DFT results

Q: What does mBEEF give for PtPdNi4 in F-43m (remark: doubtful: the cell isn't fully relaxed)?
A: The mean density of states in a window of roughly ±0.2 eV centred on EF is 0.945 states/eV per atom, the spin polarization near EF is -71.12 % and the largest local magnetic moment (spin contribution) is 0.755 Bohr magnetons.

Q: What does DFT (LDA) give for WC-type MoN in P-6m2?
A: The mean density of states in a window of roughly ±0.2 eV centred on EF is 0.519 states/eV per atom and the mean Fermi velocity ⟨vF⟩ is 6.532 10⁵ m/s.

Task: estimate the vdW-DF-cx result for NbRu2Cu in Fm-3m.
Answer: mean density of states in a window of roughly ±0.2 eV centred on EF 1.144 states/eV per atom and mean Fermi velocity ⟨vF⟩ 3.281 10⁵ m/s

Q: What does DFT-PBEsol give for PtAg3 in P4/mmm?
A: The mean density of states in a window of roughly ±0.2 eV centred on EF is 0.386 states/eV per atom, the mean Fermi velocity ⟨vF⟩ is 8.233 10⁵ m/s, the Drude plasma energy ħω_p averaged over directions is 7.167 eV, the Drude ħω_p (ab-plane component) is 7.495 eV, the ωp ∥ c is 6.459 eV and the direction-averaged ρλ is 9.075 10⁻¹⁶ Ω m².

Q: What does r2SCAN+rVV10+SOC give for Si4CGe3 in P-4m2?
A: The mean density of states in a window of roughly ±0.2 eV centred on EF is 0.033 states/eV per atom.

Q: What does hybrid DFT (HSE06) give for Ca2LaSi6 in P6/mmm (remark: doubtful)?
A: The mean density of states in a window of roughly ±0.2 eV centred on EF is 0.478 states/eV per atom.

Task: estimate the r2SCAN+D3(BJ) result for Zn2AuCu in P4/mmm (on the lattice of Pt2AuCu).
Answer: mean density of states in a window of roughly ±0.2 eV centred on EF 0.261 states/eV per atom and mean Fermi velocity ⟨vF⟩ 10.14 10⁵ m/s

Task: estimate the r2SCAN+SOC result for InBiO2 in P63/mmc (-2.4% biaxial strain in the (11-20) plane).
Answer: mean density of states in a window of roughly ±0.2 eV centred on EF 0.156 states/eV per atom and average in-plane stress (tensile positive) -5.754 GPa

Q: What does DFT (LDA) give for Cr3Si-type Mo3Si (on the lattice of Mo3Al) (remark: doubtful)?
A: The mean density of states in a window of roughly ±0.2 eV centred on EF is 0.423 states/eV per atom.

Task: estimate the DFT (LDA) result for Mo3W in Pm-3n (on the lattice of Ta3W) (remark: doubtful).
Answer: mean density of states in a window of roughly ±0.2 eV centred on EF 0.571 states/eV per atom

Task: estimate the mBEEF result for Li5AgCu4 in Cmmm (-2.25% uniaxial strain along [100], other dimensions held).
Answer: mean density of states in a window of roughly ±0.2 eV centred on EF 0.294 states/eV per atom

Q: What does r2SCAN+SOC give for Ru2CoAl4 in R-3m (+2% uniaxial strain along [11-20], other dimensions held)?
A: The mean density of states in a window of roughly ±0.2 eV centred on EF is 0.503 states/eV per atom.

Q: What does rVV10 give for TiPH in F-43m?
A: The mean density of states in a window of roughly ±0.2 eV centred on EF is 0.689 states/eV per atom and the mean Fermi velocity ⟨vF⟩ is 2.370 10⁵ m/s.

Task: estimate the PBEsol+U result for GdRu2 in Fd-3m (remark: not the ground state).
Answer: mean density of states in a window of roughly ±0.2 eV centred on EF 1.228 states/eV per atom and largest local magnetic moment (spin contribution) 6.910 Bohr magnetons

Task: estimate the r2SCAN+SOC result for Ta2Sn in I4/mmm.
Answer: mean density of states in a window of roughly ±0.2 eV centred on EF 0.390 states/eV per atom and mean Fermi velocity ⟨vF⟩ 5.101 10⁵ m/s

Q: What does WC give for NiAs-type TiS (-3.6% uniaxial strain along [1-100], other dimensions held)?
A: The mean density of states in a window of roughly ±0.2 eV centred on EF is 0.530 states/eV per atom and the mean Fermi velocity ⟨vF⟩ is 2.763 10⁵ m/s.

Task: estimate the WC result for PdAg3 in Pm-3m (remark: doubtful).
Answer: mean density of states in a window of roughly ±0.2 eV centred on EF 0.264 states/eV per atom

Task: estimate the optB86b-vdW result for SrCaBr2 in R-3m (+1.5% uniaxial strain along [1-100]).
Answer: mean density of states in a window of roughly ±0.2 eV centred on EF 0.612 states/eV per atom and mean Fermi velocity ⟨vF⟩ 3.295 10⁵ m/s

Task: estimate the hybrid DFT (HSE06) result for TaNiCuSi2 in I-4m2.
Answer: mean density of states in a window of roughly ±0.2 eV centred on EF 0.158 states/eV per atom, G_VRH 76.62 GPa, E_VRH 203.9 GPa, C11 264.4 GPa, C12 184.4 GPa and C13 153.3 GPa

Q: What does vdW-DF3-opt2 give for Cu2AgB in R3m (on the lattice of Pd2AgB)?
A: The mean density of states in a window of roughly ±0.2 eV centred on EF is 0.357 states/eV per atom and the mean Fermi velocity ⟨vF⟩ is 6.865 10⁵ m/s.

Task: estimate the DFT (r2SCAN) result for Zr4Si2CN in P-3m1 (-1.5% biaxial strain in the (0001) plane).
Answer: mean density of states in a window of roughly ±0.2 eV centred on EF 0.333 states/eV per atom, strain energy per atom 5.741 meV atom⁻¹ and average in-plane stress (tensile positive) -3.999 GPa

Q: What does DFT (LDA) give for ZnCuP in P-62m?
A: The mean density of states in a window of roughly ±0.2 eV centred on EF is 0.302 states/eV per atom.

Q: What does DFT-PBEsol give for Pb2GeSn in P3m1 (-0.8% biaxial strain in the (0001) plane)?
A: The mean density of states in a window of roughly ±0.2 eV centred on EF is 0.191 states/eV per atom, the strain energy per atom is 1.014 meV atom⁻¹ and the average in-plane stress (tensile positive) is -0.620 GPa.

Q: What does rSCAN give for CaPtAs in P-6m2?
A: The mean density of states in a window of roughly ±0.2 eV centred on EF is 0.434 states/eV per atom.

Q: What does BLYP give for Zr3CN2 in Cm?
A: The mean density of states in a window of roughly ±0.2 eV centred on EF is 0.574 states/eV per atom.

Task: estimate the TM result for HfTe in P-6m2 (at 4 GPa).
Answer: mean density of states in a window of roughly ±0.2 eV centred on EF 0.110 states/eV per atom

Q: What does WC give for L12 TiPd3 in Pm-3m (-1% biaxial strain in the (001) plane)?
A: The mean density of states in a window of roughly ±0.2 eV centred on EF is 0.573 states/eV per atom, the mean Fermi velocity ⟨vF⟩ is 2.084 10⁵ m/s, the strain energy per atom is 2.717 meV atom⁻¹ and the average in-plane stress (tensile positive) is -2.986 GPa.

Task: estimate the HISS result for CrCoGe in P63/mmc (remark: doubtful: it relaxed to a cell whose proportions differ from the given one's by over 8%).
Answer: mean density of states in a window of roughly ±0.2 eV centred on EF 0.448 states/eV per atom, spin polarization near EF -26.16 % and largest local magnetic moment (spin contribution) 3.786 Bohr magnetons

Q: What does BEEF-vdW give for HfPtAu2 in P4/mmm?
A: The mean density of states in a window of roughly ±0.2 eV centred on EF is 1.017 states/eV per atom and the mean Fermi velocity ⟨vF⟩ is 3.125 10⁵ m/s.

Task: estimate the DFT-PBEsol result for Cr6AlGe in Pm-3.
Answer: mean density of states in a window of roughly ±0.2 eV centred on EF 0.713 states/eV per atom, G_VRH 143.5 GPa, E_VRH 358.8 GPa, C11 465.6 GPa, C12 126.4 GPa and C44 128.3 GPa

Task: estimate the DFT (r2SCAN) result for WTi in P42/mmc.
Answer: mean density of states in a window of roughly ±0.2 eV centred on EF 0.947 states/eV per atom

Q: What does MS-B86bl give for CsCl-type LiPd in Pm-3m (+2% biaxial strain in the (111) plane)?
A: The mean density of states in a window of roughly ±0.2 eV centred on EF is 0.379 states/eV per atom, the mean Fermi velocity ⟨vF⟩ is 7.369 10⁵ m/s, the strain energy per atom is 4.827 meV atom⁻¹ and the average in-plane stress (tensile positive) is 3.332 GPa.